First-principles data

gaseous IrHClI(CO)3 by ωB97X-D3(BJ) -> dipole moment 4.92 D
gaseous InC10H21N2, the monomer of In2(C8H15N2)2(Me)4 (C8H15N2 has SMILES CC(C)(C)N=C1CCC[N-]1), from the crystal with space group P21/c, 4 formula units per primitive cell, hypothetical packing copied from the Al analogue by rev-vdW-DF2 -> dipole moment 1.78 D
gaseous CuGa2(C5H10O2)2(tBu)4 (C5H10O2 has SMILES CC(C)(C[O-])C[O-]), from the crystal with space group P-1, 3 formula units per primitive cell, an ordered model of a disordered crystal by rev-vdW-DF2 -> dipole moment 1.04 D, mean Cu-O bond length 1.927 Å, mean Ga-O bond length 1.986 Å, mean Ga-C bond length 2.006 Å
gaseous W(C2H5)Br4 by ωB97X-D3(BJ) -> dipole moment 2.97 D
gaseous W(CH3O)2Br3 by ωB97X-D3(BJ) -> dipole moment 3.44 D
gaseous RhH(EtCp)Br by ωB97X-D3(BJ) -> dipole moment 6.25 D
gaseous Mo((CH3)3CN)2(N(CH3)2)(CH3O) by ωB97X-D3(BJ) -> dipole moment 1.95 D
gaseous Pt(MeCp)(CH3)F2 by ωB97X-D3(BJ) -> dipole moment 7.55 D
gaseous Hf(OSiH2OSiH2(cyclo[CHCHCHCHCH]))(N(CH3)2)3 by ωB97X-D3(BJ) -> dipole moment 2.52 D
gaseous MoCp2ClI by ωB97X-D3(BJ) -> dipole moment 7.77 D
gaseous AlH(NH2)2 by ωB97X-D3(BJ) -> dipole moment 1.19 D
gaseous TiC17H35NO5, the monomer of Ti2(C8H14NO2)2(OiPr)6 (C8H14NO2 has SMILES COCCN=C(C)C=C(C)[O-]), from the crystal with space group P-1, 1 formula unit per primitive cell, hypothetical packing copied from the Zr analogue by rev-vdW-DF2 -> dipole moment 0.81 D, lowest harmonic wavenumber 11 cm-1